| Compound | Symmetry | Case | Method | Remark | Result |
|---|---|---|---|---|---|
| BaSr2Au3Zn6Ga3 | Fmm2 | - | MACE-MPA-0 (machine-learned potential) | - | bulk modulus B 51 GPa |
| TaPt12In3 | P4/mmm | germanium atom occupying an indium lattice site (site 1 of 2), 1 in 6 | PBEsol | - | DOS near EF (about ±0.4 eV) 0.441 states/eV per atom |
| BaCo2Ga5 | Immm | (010) surface plane, 17.2 Å film | N12 | - | WF 3.35 eV |
| MgCuP | P6_3mc | (10-10) surface plane, 6.8 Å film | HSE06 | - | ionization potential 4.69 eV |
| InGaSe3 | Cc | (010) surface plane, 6.0 Å film | r2SCAN | - | surface energy γ 0.33 J/m² |
| Ni5GeS2 | I4/mmm | nanosheet, 2 layers | rVV10 | - | WF 5.26 eV |
| SrNi2Ge2 | I4/mmm | (101) surface plane, 11.5 Å film | PET-OMat-S (machine-learned potential) | - | surface energy γ 0.92 J/m² |
| Rb2Cd2SSe2 | C2/m | (110) surface plane, 8.1 Å film | HSE06 | - | computed band-gap energy 2.71 eV |
| La2Ru3Ni | R-3m | hafnium atom occupying a lanthanum lattice site, 1 in 8 | BEEF-vdW | doubtful: it includes the strain energy of another functional's geometry | ΔE_sub 0.08 eV |
| Hf2Nb2VC5 | R-3m | tantalum atom occupying a niobium lattice site, 1 in 8 | HSE06 | doubtful: the cells may differ in a second way, such as a distortion that only some of them made, so their differences needn't come from the stated change | DOS near EF (about ±0.4 eV) 0.196 states/eV per atom |
| PdAl2 | Pnma | Ga substituting for Al (10-fold site), 1 in 16 | r2SCAN | - | DOS near EF (about ±0.4 eV) 0.199 states/eV per atom |
| La2Pt4ZnGa3 | P-4m2 | neutral platinum antisite on the lanthanum site, 30-atom cell, from the pure elements | PBEsol | - | E_f 3.33 eV |